First-principles data

formula & space group & method & result & experiment \\
\hline
RbAgTa$_{2}$O$_{6}$ & R3m, No. 160 & DFT-r2SCAN & electronic part of the relative permittivity (ε$_{el}$) 5.33; lowest optical phonon frequency 58 cm^-1; max. Gamma-point phonon frequency (incl. LO/TO splitting) 921 cm^-1; frequency of Ag vibrating in phase with its periodic images 61 cm^-1 & - \\
2H-CdI$_{2}$ & - & DFT-r2SCAN & electronic part of the relative permittivity (ε$_{el}$) 4.85 & CdI2 (phase not stated): electronic permittivity = 4.6 (in the basal plane, infrared reflectivity) \\
KCuO & I4/mmm, No. 139 & DFT-HSE06 & electronic part of the relative permittivity (ε$_{el}$) 3.18; wavenumber of the lowest optical phonon at the Γ point 63 cm^-1; max. Gamma-point phonon frequency (incl. LO/TO splitting) 636 cm^-1 & - \\
Li2ZrN2 & P-3m1 & DFT-r2SCAN & electronic part of the relative permittivity (ε$_{el}$) 6.81; wavenumber of the lowest optical phonon at the Γ point 199 cm^-1; max. Gamma-point phonon frequency (incl. LO/TO splitting) 694 cm^-1; frequency of the softest polar mode 199 cm^-1; zero-frequency birefringence 3.46 & - \\
NaLiZnCl$_{4}$ & Pna2$_{1}$, No. 33 & DFT-r2SCAN & electronic part of the relative permittivity (ε$_{el}$) 2.49 & - \\
Li$_{3}$LuF$_{6}$ & R3, No. 146 & DFT-r2SCAN & electronic part of the relative permittivity (ε$_{el}$) 2.15 & - \\
TlCu$_{3}$S$_{2}$ & C2/m, No. 12 & DFT-r2SCAN & electronic part of the relative permittivity (ε$_{el}$) 11.48; wavenumber of the lowest optical phonon at the Γ point -18 cm^-1; max. Gamma-point phonon frequency (incl. LO/TO splitting) 328 cm^-1 & - \\
BaHgS$_{2}$ & Pmc2$_{1}$, No. 26 & DFT-r2SCAN & electronic part of the relative permittivity (ε$_{el}$) 6.13 & - \\
TlCuS & P4/nmm, No. 129 & DFT-r2SCAN & electronic part of the relative permittivity (ε$_{el}$) 12.69; lowest optical phonon frequency 28 cm^-1; max. Gamma-point phonon frequency (incl. LO/TO splitting) 268 cm^-1; frequency of Cu vibrating in phase with its periodic images 92 cm^-1 & - \\
Bi2O2S & I4/mmm & DFT-r2SCAN & electronic part of the relative permittivity (ε$_{el}$) 9.74 & - \\
Th$_{2}$(CN$_{2}$)N$_{2}$ & P6$_{3}$/mmc, No. 194 & DFT-r2SCAN & electronic part of the relative permittivity (ε$_{el}$) 5.57; wavenumber of the lowest optical phonon at the Γ point 11 cm^-1; max. Gamma-point phonon frequency (incl. LO/TO splitting) 2188 cm^-1; mean infrared-active phonon frequency 234 cm^-1 & - \\
PbTiO$_{3}$ & Cmcm, No. 63 & DFT-r2SCAN & electronic part of the relative permittivity (ε$_{el}$) 7.13 & PbTiO3 (P4mm): electronic permittivity = 7 (300 K) \\
MgZrF$_{6}$ & R-3, No. 148 & DFT-r2SCAN & electronic part of the relative permittivity (ε$_{el}$) 2.00; lowest optical phonon frequency 54 cm^-1; max. Gamma-point phonon frequency (incl. LO/TO splitting) 662 cm^-1; Pekar factor 1/ε$_{∞}$ − 1/ε_0 0.321 & - \\
Cs$_{2}$TeI$_{6}$ & Fm-3m, No. 225 & DFT-r2SCAN & electronic part of the relative permittivity (ε$_{el}$) 5.22 & - \\
Li2Mg(CN2)2 & P-3m1 & DFT-HSE06 & electronic part of the relative permittivity (ε$_{el}$) 2.96; wavenumber of the lowest optical phonon at the Γ point 61 cm^-1; max. Gamma-point phonon frequency (incl. LO/TO splitting) 2291 cm^-1 & - \\
TlAgI$_{2}$ & I4/mcm, No. 140 & DFT-r2SCAN & electronic part of the relative permittivity (ε$_{el}$) 6.13 & - \\
Mg$_{4}$As$_{2}$Se & R-3m, No. 166 & DFT-r2SCAN & electronic part of the relative permittivity (ε$_{el}$) 7.72 & - \\
Na$_{5}$Co$_{2}$Al$_{3}$O$_{10}$ & C2/m, No. 12 & DFT-r2SCAN & electronic part of the relative permittivity (ε$_{el}$) 3.66 & - \\
LiBiCl$_{4}$ & I4$_{1}$/a, No. 88 & DFT-r2SCAN & electronic part of the relative permittivity (ε$_{el}$) 4.27 & - \\
Tl$_{3}$HgBr$_{5}$ & I4/mcm, No. 140 & DFT-r2SCAN & electronic part of the relative permittivity (ε$_{el}$) 5.28 & - \\
TaO(PO$_{4}$) & P4$_{1}$, No. 76 & DFT-r2SCAN & electronic part of the relative permittivity (ε$_{el}$) 3.58; wavenumber of the lowest optical phonon at the Γ point 45 cm^-1; max. Gamma-point phonon frequency (incl. LO/TO splitting) 1201 cm^-1; mean infrared-active phonon frequency 86 cm^-1 & - \\
HfOF$_{2}$ & P4/mmm, No. 123 & DFT-r2SCAN & electronic part of the relative permittivity (ε$_{el}$) 2.71; wavenumber of the lowest optical phonon at the Γ point -68 cm^-1; max. Gamma-point phonon frequency (incl. LO/TO splitting) 897 cm^-1 & - \\
LiTlCdO3 & Imm2 & DFT-r2SCAN & electronic part of the relative permittivity (ε$_{el}$) 5.91; lowest optical phonon frequency 28 cm^-1; max. Gamma-point phonon frequency (incl. LO/TO splitting) 531 cm^-1; frequency of Li vibrating in phase with its periodic images 239 cm^-1 & - \\
NaTa(BO$_{3}$)$_{2}$ & P-3, No. 147 & DFT-HSE06 & electronic part of the relative permittivity (ε$_{el}$) 2.70; wavenumber of the lowest optical phonon at the Γ point 94 cm^-1; max. Gamma-point phonon frequency (incl. LO/TO splitting) 1467 cm^-1 & - \\
ScI$_{3}$Cl$_{2}$ & C2/m, No. 12 & DFT-r2SCAN & electronic part of the relative permittivity (ε$_{el}$) 3.67 & - \\
NaLi3I4 & Pca21 & DFT-r2SCAN & electronic part of the relative permittivity (ε$_{el}$) 2.93 & - \\
RbIO$_{3}$ & R3m, No. 160 & DFT-HSE06 & electronic part of the relative permittivity (ε$_{el}$) 3.00; wavenumber of the lowest optical phonon at the Γ point 69 cm^-1; max. Gamma-point phonon frequency (incl. LO/TO splitting) 837 cm^-1 & - \\
Zr$_{7}$O$_{9}$F$_{10}$ & Pbam, No. 55 & DFT-r2SCAN & electronic part of the relative permittivity (ε$_{el}$) 3.50 & - \\
KLi$_{2}$BN$_{2}$ & I4/mmm, No. 139 & DFT-r2SCAN & electronic part of the relative permittivity (ε$_{el}$) 3.32; lowest optical phonon frequency 99 cm^-1; max. Gamma-point phonon frequency (incl. LO/TO splitting) 1794 cm^-1; Pekar factor 1/ε$_{∞}$ − 1/ε_0 0.211 & - \\
KB$_{2}$PO$_{6}$ & Pna2$_{1}$, No. 33 & DFT-r2SCAN & electronic part of the relative permittivity (ε$_{el}$) 2.26 & - \\
InNbO4 & P2/c & DFT-r2SCAN & electronic part of the relative permittivity (ε$_{el}$) 4.84; wavenumber of the lowest optical phonon at the Γ point 119 cm^-1; max. Gamma-point phonon frequency (incl. LO/TO splitting) 823 cm^-1 & - \\
BiPO$_{4}$ & P2$_{1}$/m, No. 11 & DFT-r2SCAN & electronic part of the relative permittivity (ε$_{el}$) 3.84 & - \\